DFT results

ordered Sn0.5Si0.5Se2 (P-3m1, #164) was studied in LDA (remark: doubtful: the gap is so narrow that the bands may be crossed or inverted), where its theoretical electronic band gap equals 0.08 eV.

MnCoPt2 (Pmmm, #47) (-3.6% uniaxial strain parallel to [100]) was studied in PBEsol, where its mean atomic volume equals 13.1 Å³ per atom.

CaCuGaP2 (I-4m2, #119) was studied in WC (remark: without LO-TO splitting), where its maximum zone-center phonon frequency (no LO-TO splitting) equals 294 cm-1.

Within PW91, WZ AlAs is found to have a bulk elastic modulus of 68 GPa. Experiment gives AlAs (zincblende, F-43m) a bulk modulus of 77 GPa.

A two-dimensional (2D) nanosheet of ordered InTa0.5Nb0.5P2Cl2 was studied in PBE, where its theoretical smallest direct gap equals 0.432 eV.

Within PW91, a two-dimensional (2D) nanosheet of PdTa2S5Se is found to have a D(E) averaged from about 0.2 eV below to about 0.2 eV above E_F of 0.147 states/eV per atom.

Within r2SCAN+rVV10, Al4B4N7As (Pmm2, #25) is found to have a harmonic average of the effective mass of holes over crystal directions of 0.379 m_0.

Within r2SCAN, Si5C4Ge (R3m) (at 4 GPa) (remark: doubtful: the cell's symmetry or starting geometry may have kept it from a lower structure) is found to have a D(E) averaged from about 0.2 eV below to about 0.2 eV above E_F of 0.209 states/eV per atom.

ordered Sb2Se0.5Te2.5 (Cm, #8) (P = 4 GPa) was studied in PBE+D3(BJ), where its cell parameter a equals 14.71 Å, its lattice parameter b equals 4.114 Å, its lattice constant c equals 9.083 Å, its theoretical density equals 7.287 g cm⁻³, its mean distance to the closest neighbouring atom equals 2.846 Å and its smallest first-neighbour distance of antimony equals 2.690 Å.

GeO2 (I-4m2, #119) was studied in PBEsol+D3(BJ), where its E_f equals -1.69 eV atom⁻¹. In experiments on GeO2 (hexagonal, P3121), the formation enthalpy is -552.3 kJ/mol (298 K).

Sc2Ge2Te5 (P-3m1, #164) ((0001) biaxial strain, ε = -1%) was studied in LDA, where its mean atomic volume equals 26.8 Å³ per atom.

Within PBEsol, Pb3HfTi2O9 (Cmmm, #65) is found to have an E_f of -2.47 eV atom⁻¹.